Task: estimate the DFT-PBEsol result for a Sn-on-Ge substitution in GeH₃K (space group Pm, monoclinic) (on 1 of 6 sublattice sites).
Answer: substitution energy 0.35 eV